Simulation summary

Within DD-RSH-CAM, H_{i} in Ba2Ge2Te5 (No. 33) is found to have a transition level above valence band (+1/-1) of 1.16 eV and a transition level below conduction band (+1/-1) of 0.33 eV.

Within DD-RSH-CAM, Cu_{Zr} in copper indium zirconium selenide CuInZrSe3 (No. 63) (remark: further charges may be stable) is found to have a transition level above valence band (0/-1) of 0.00 eV, a transition level below conduction band (0/-1) of 0.70 eV, a transition level above valence band (-1/-2) of 0.00 eV, a transition level below conduction band (-1/-2) of 0.70 eV, a transition level above valence band (-2/-3) of 0.00 eV and a transition level below conduction band (-2/-3) of 0.70 eV.

The P_{Si}–Mg_{Si} center in beta-silicon nitride (No. 176) was studied in PBE0, where its transition level above valence band (+1/0) equals 0.47 eV, its transition level above valence band (0/-1) equals 1.28 eV and its transition level above valence band (-1/-3) equals 5.35 eV.

Within r²SCAN+rVV10 with HSE06 band edges, Zn_{Ag} in silver zinc aluminum telluride AgZn2AlTe4 (No. 121) (remark: further charges may be stable) is found to have a transition level above valence band (+1/-1) of 2.01 eV and a transition level below conduction band (+1/-1) of 0.07 eV.

Sn_{Ga} in hexagonal gallium nitride was studied in r²SCAN with HSE06 band edges (remark: further charges may be stable), where its transition level above valence band (+1/0) equals 3.17 eV and its transition level below conduction band (+1/0) equals 0.03 eV.

Within DFT-HSE06, H_{i} in lanthanum aluminum oxide La4Al2O9 (No. 14) is found to have a transition level above valence band (+1/-1) of 3.82 eV and a transition level below conduction band (+1/-1) of 1.90 eV.

V_{Ba} in barium tungsten oxide Ba2WO5 (No. 62) (Wyckoff 4c, x = 0.02, y = 0.25, z = 0.21) was studied in r²SCAN with HSE06 band edges (remark: further charges may be stable), where its transition level above valence band (+2/0) equals 0.92 eV, its transition level below conduction band (+2/0) equals 3.33 eV, its transition level above valence band (0/-2) equals 1.06 eV and its transition level below conduction band (0/-2) equals 3.19 eV.

Within DFT-HSE06, V_{Ca} in barium calcium zinc phosphide BaCaZnP2 (No. 36) (remark: further charges may be stable) is found to have a transition level above valence band (+2/0) of 0.16 eV, a transition level below conduction band (+2/0) of 1.03 eV, a transition level above valence band (0/-2) of 0.25 eV and a transition level below conduction band (0/-2) of 0.94 eV.

K on Ba's site in BaWO4 (P21/c) (site 4e at 0.5 0.56 0.85) was studied in DFT-HSE06 (remark: further charges may be stable), where its transition level above valence band (+1/-1) equals 1.15 eV and its transition level below conduction band (+1/-1) equals 3.99 eV.

Within r²SCAN with HSE06 band edges, N_{Si} in BaN2O2Si2 (No. 60) is found to have a transition level above valence band (+1/-1) of 2.44 eV, a transition level below conduction band (+1/-1) of 2.00 eV, a transition level above valence band (-1/-2) of 3.34 eV, a transition level below conduction band (-1/-2) of 1.10 eV, a transition level above valence band (-2/-3) of 4.42 eV and a transition level below conduction band (-2/-3) of 0.02 eV.

Within r²SCAN with HSE06 band edges, S_{F} in yttrium fluoroselenide (YSeF) (No. 11) (2e site (1.02, 0.25, 0.55)) is found to have a transition level above valence band (0/-1) of 0.86 eV and a transition level below conduction band (0/-1) of 2.19 eV.

Within DFT-r2SCAN, the H_{i}–Y_{Zr} center in ordered Hf0.5Zr0.5O2 (No. 7) (ordered alloy phase) is found to have a transition level above valence band (+1/0) of -0.10 eV and a transition level above valence band (0/-2) of 3.21 eV.

Within DD-RSH-CAM, Nb_{Zr} in barium zirconate (BaZrO3) (No. 167) is found to have a transition level above valence band (+1/0) of 4.46 eV, a transition level below conduction band (+1/0) of 1.37 eV, a transition level above valence band (0/-1) of 5.03 eV, a transition level below conduction band (0/-1) of 0.80 eV, a transition level above valence band (-1/-2) of 5.50 eV and a transition level below conduction band (-1/-2) of 0.33 eV.

N_{Te} in AgIn2SbTe2 (No. 36) was studied in r²SCAN+rVV10 with HSE06 band edges, where its transition level above valence band (0/-1) equals 0.07 eV and its transition level below conduction band (0/-1) equals 0.40 eV.

I_{Se} in AgP2ScSe6 (No. 163) was studied in DFT-HSE06 (remark: further charges may be stable), where its transition level above valence band (+1/-1) equals 1.19 eV and its transition level below conduction band (+1/-1) equals 1.20 eV.

N_{Se} in strontium calcium selenide SrCa2Se3 (No. 164) (Wyckoff 2d, x = 1/3, y = 2/3, z = 0.82) was studied in DFT-HSE06, where its transition level above valence band (+2/0) equals 0.58 eV, its transition level below conduction band (+2/0) equals 2.39 eV, its transition level above valence band (0/-1) equals 1.14 eV and its transition level below conduction band (0/-1) equals 1.83 eV.

N_{Te} in silver cadmium aluminum telluride AgCd2AlTe4 (No. 121) was studied in DD-RSH-CAM, where its transition level above valence band (0/-1) equals 0.06 eV and its transition level below conduction band (0/-1) equals 2.17 eV.

In_{Zn} in zinc telluride (ZnTe) (No. 186) (on the 2b lattice site, (x, y, z) = (1/3, 2/3, 0.75)) was studied in r²SCAN+rVV10 with HSE06 band edges, where its transition level above valence band (+1/-1) equals 1.73 eV and its transition level below conduction band (+1/-1) equals 0.60 eV.

Within r²SCAN with HSE06 band edges, V_{F} in As2CdF13H (No. 14) (4e site (0.35, 0.72, 0.16)) (remark: From another starting structure this defect rearranged the whole cell, so a lower form exists, its energies are upper limits, and its levels may be wrong) is found to have a transition level above valence band (+1/0) of 4.37 eV, a transition level below conduction band (+1/0) of 2.62 eV, a transition level above valence band (0/-1) of 4.81 eV and a transition level below conduction band (0/-1) of 2.18 eV.

Cl_{S} in strontium thioaluminate (SrAl2S4) (No. 70) (Wyckoff position 32h (0.0, 0.25, 0.67)) was studied in r²SCAN with HSE06 band edges, where its transition level above valence band (+1/-1) equals 3.72 eV, its transition level below conduction band (+1/-1) equals 1.09 eV, its transition level above valence band (-1/-2) equals 4.58 eV and its transition level below conduction band (-1/-2) equals 0.23 eV.

Al on Zn's site next to interstitial H in zinc-blende ZnSe (F-43m) was studied in DFT-r2SCAN, where its transition level above valence band (+2/0) equals 0.57 eV.

Within DFT-HSE06, V_{Si} in Cu2S3SiTeZn (No. 8) is found to have a transition level above valence band (+2/+1) of 0.18 eV, a transition level below conduction band (+2/+1) of 1.67 eV, a transition level above valence band (+1/0) of 0.52 eV, a transition level below conduction band (+1/0) of 1.32 eV, a transition level above valence band (0/-1) of 0.74 eV and a transition level below conduction band (0/-1) of 1.10 eV.

Ag_{Ta} in silver tantalate (AgTaO3) (No. 167) was studied in DFT-HSE06, where its transition level above valence band (+2/-2) equals 0.58 eV, its transition level below conduction band (+2/-2) equals 2.80 eV, its transition level above valence band (-2/-3) equals 1.06 eV, its transition level below conduction band (-2/-3) equals 2.32 eV, its transition level above valence band (-3/-4) equals 2.00 eV and its transition level below conduction band (-3/-4) equals 1.38 eV.

Within DFT-HSE06, Br_{O} in BrO4Y3 (No. 63) (Wyckoff 4c, x = 0, y = 0.57, z = 0.25) (remark: further charges may be stable) is found to have a transition level above valence band (+1/0) of 4.98 eV, a transition level below conduction band (+1/0) of 0.79 eV, a transition level above valence band (0/-1) of 5.33 eV and a transition level below conduction band (0/-1) of 0.44 eV.

Within r²SCAN with HSE06 band edges, V_{Nb} in lanthanum magnesium niobium nitride LaMg2NbN4 (No. 31) (remark: further charges may be stable) is found to have a transition level above valence band (+3/+1) of 1.21 eV, a transition level below conduction band (+3/+1) of 2.30 eV, a transition level above valence band (+1/-1) of 2.23 eV, a transition level below conduction band (+1/-1) of 1.28 eV, a transition level above valence band (-1/-5) of 2.59 eV and a transition level below conduction band (-1/-5) of 0.91 eV.

Within DFT-HSE06, V_{Sr} in strontium aluminum oxide Sr2Al6O11 (No. 58) (4g (0.04, 0.15, 0)) (remark: further charges may be stable) is found to have a transition level above valence band (-1/-2) of 0.88 eV and a transition level below conduction band (-1/-2) of 5.07 eV.

Within DFT-HSE06, interstitial H in wurtzite CdS (P63mc) (remark: further charges may be stable) is found to have a transition level above valence band (+1/-1) of 2.14 eV and a transition level below conduction band (+1/-1) of 0.09 eV.

Be_{Al} in berlinite (aluminum phosphate) was studied in r²SCAN with HSE06 band edges (remark: further charges may be stable), where its transition level above valence band (0/-1) equals 2.59 eV and its transition level below conduction band (0/-1) equals 5.12 eV.

C_{O} in lithium tantalate (LiTaO3) (No. 62) (8d: 0.2, 0.6, 0.71) was studied in r²SCAN with HSE06 band edges, where its transition level above valence band (-1/-2) equals 3.10 eV and its transition level below conduction band (-1/-2) equals 1.14 eV.

V_{Ag} in AgAlSeTe (No. 24) was studied in DD-RSH-CAM, where its transition level above valence band (0/-1) equals 0.10 eV and its transition level below conduction band (0/-1) equals 2.42 eV.

V_{Sn} in CZTS (Cu2ZnSnS4) (No. 82) was studied in DFT-HSE06, where its transition level above valence band (-1/-2) equals 1.04 eV and its transition level below conduction band (-1/-2) equals 0.27 eV.

Within DFT-HSE06, F_{O} in AsCsO4Pb (No. 11) (2e site (0.91, 0.25, 0.69)) is found to have a transition level above valence band (+1/-1) of 2.57 eV and a transition level below conduction band (+1/-1) of 2.16 eV.